Computed values

ordered CdSe$_{0.25}$S$_{0.75}$ (space group I-42m, #121); r2SCAN; V/N 26.2 Å^3/atom
Ba$_{2}$Mg$_{17}$ (space group R-3m, #166); r2SCAN; middle principal plasma frequency normalised by the highest 0.89; α$_{sol}$ (flat surface) 23 %; luminous transmittance in daylight (10 nm film) 24 %; plasmonic quality factor −ε$_{1}$/ε$_{2}$ at 633 nm 1.31; reflectivity at 633 nm 79 %; absolute reflectance anisotropy between polarizations at 633 nm 2 points